Simulation summary

[EAM (force field)] MoPt6Ni5 (Immm, no. 71): Voigt–Reuss–Hill shear modulus = 52.28 GPa, polycrystalline Young's modulus (Hill) = 144.8 GPa, Hill-averaged Poisson ratio = 0.385, longitudinal acoustic velocity (polycrystalline average) = 4.115 km s⁻¹, transverse wave speed cT in a polycrystalline solid = 1.782 km s⁻¹, elastic-constant Debye temperature TD = 254.1 K
[PBEsol+DMFT] Sc2IrCo (Fm-3m, no. 225), (110) surface, film thickness 4.4 Å: largest long-lived d-shell local moment in the paramagnetic state = 0.602 μ_B, maximum instantaneous local moment of a d shell = 1.504 μ_B, effective mass enhancement = 1.540
[DFT-PBEsol] Sn2Ge3SiN8 (Imm2, no. 44), Bi-for-Ge substitution (BiGe) (4-fold site), substitution level 1/6 (remark: doubtful): total spin moment per cell = 0.240 μ_B, largest local spin magnetic moment μ_spin = 0.045 μ_B
[hybrid DFT (HSE06)] Mg2ZrPb (P4/mmm, no. 123): cell volume per atom = 22 Å^3/atom
[BEEF-vdW] LaAuO3 (P21/m, no. 11), (100) surface, film thickness 15.3 Å: calculated minimum direct band gap = 1.752 eV
[hybrid DFT (HSE06)] VO2 (vanadium(IV) oxide) (I41/amd, no. 141): largest local spin magnetic moment μ_spin = 1.022 μ_B
[r2SCAN+D3(BJ)] WSTe (Pm, no. 6): cell volume per atom = 22 Å^3/atom
[DFT (r2SCAN)] Ta2VRu5 (Pbam, no. 55), (100) surface, film thickness 5.3 Å: surface energy σ = 3.1 J/m2
[hybrid DFT (HSE06)] Pd2AuCu3 (P4/mmm): calculated bandgap energy = 0.0 eV
[PBEsol+DMFT] La2PtNiZn4 (Amm2): largest long-lived d-shell local moment in the paramagnetic state = 0.032 μ_B, maximum instantaneous local moment of a d shell = 0.929 μ_B, effective mass enhancement = 1.042
[r2SCAN+D3(BJ)] NbW4S5Se5 (Cm, no. 8), two-dimensional structure, 1L (remark: doubtful): vacuum work function = 5.7 eV
[hybrid DFT (HSE06)] SiSn (Fmmm, no. 69), neutral Si vacancy (VSi), in the tin-rich limit, using a cell of 32 atoms (remark: doubtful: it includes the strain energy of another functional's geometry): ΔEf = 1.6 eV
[hybrid DFT (HSE06)] Ti3In2 (R-3m, no. 166), (10-11) surface, film thickness 7.8 Å (remark: doubtful): vacuum work function = 4.1 eV
[HSE03] PdSiS2Se (C2/m, no. 12), P-for-Se substitution (PSe), substitution level 1/6: calculated largest Eg near the Fermi energy = 1.202 eV, calculated ε(lowest unoccupied) − ε(highest occupied) = 1.202 eV, total spin moment per cell = 1 μ_B, largest local spin magnetic moment μ_spin = 0.288 μ_B
[DFT-PBEsol] Pd2Ni3GeSi3 (Amm2): DOS within ~0.2 eV of EF = 0.348 states/eV per atom, Voigt–Reuss–Hill shear modulus = 44.19 GPa, polycrystalline Young's modulus (Hill) = 122.4 GPa, Hill-averaged Poisson ratio = 0.385, longitudinal acoustic velocity (polycrystalline average) = 5.480 km s⁻¹, transverse wave speed cT in a polycrystalline solid = 2.369 km s⁻¹
[PBEsol+DMFT] L12 Fe3Ga, Ni-for-Ga substitution (NiGa), substitution level 1/8: largest long-lived d-shell local moment in the paramagnetic state = 1.643 μ_B, maximum instantaneous local moment of a d shell = 2.252 μ_B
[DFT-PBEsol] Sn6S2SeTe3 (C2/m, no. 12), (010) surface, film thickness 12.9 Å: valence band maximum below the vacuum level = 4.4 eV
[DFT (r2SCAN)] indium orthovanadate-V, Rh-for-In substitution (Rh_{In}), substitution level 1/4: calculated largest Eg near the Fermi energy = 1.047 eV, calculated ε(lowest unoccupied) − ε(highest occupied) = 1.047 eV
[PET-OMat-S (machine-learned potential)] Ni3PdAl4Pb4 (P-43m, no. 215): transverse wave speed cT in a polycrystalline solid = 1.754 km s⁻¹, elastic-constant Debye temperature TD = 218.1 K
[hybrid DFT (HSE06)] CaRuSn, (100)-oriented film, slab thickness of about 9 Å, surface indexed in the ordered cell: vacuum work function = 3.5 eV
[DFT (r2SCAN)] rock-salt gallium monotelluride, (110) surface, film thickness 8.2 Å: surface energy σ = 0.3 J/m2
[DFT (r2SCAN)] La2YPt4Ga3 (C222, no. 21), Pb-for-Ga substitution (PbGa) (8-fold site), substitution level 1/9: DOS within ~0.4 eV of EF = 0.594 states/eV per atom
[DFT (LDA)] CaPS3, two-dimensional structure: calculated largest Eg near the Fermi energy = 2.665 eV, calculated ε(lowest unoccupied) − ε(highest occupied) = 2.665 eV
[HISS] SrCO3 (Ama2) (remark: doubtful): reciprocal of the direction-averaged inverse hole effective mass = 3.793 m0